With r2SCAN, we obtain for Al solute at the Σ11 (332)/[1-10] symmetrical tilt grain boundary of bcc Mo (most energetically favourable site, 1 impurity atom per 0.93 nm²) a smallest Al-Mo spacing around the Al solute of 2.55 Å, a net Bader charge of the Al solute of 1.03 e and a V_Voronoi of the Al solute of 15.6 Å³.

Calculations on Al at the Mo(110)/β-Si3N4(0001) coincidence interface (energetically preferred site, 1.05 nm² of interface per solute atom, 15:2 surface cells matched at 19.5°, mismatch strain of 3.6% and 1.5% taken up by Si3N4) with r2SCAN (remark: an idealized interface, with no sites tried inside the Si3N4) yield a smallest Al-Mo spacing around the Al solute of 2.63 Å, a smallest Al-N spacing around the Al solute of 3.04 Å, a smallest Al-Si spacing around the Al solute of 3.29 Å, a net Bader charge of the Al solute of 0.98 e and a V_Voronoi of the Al solute of 17.7 Å³.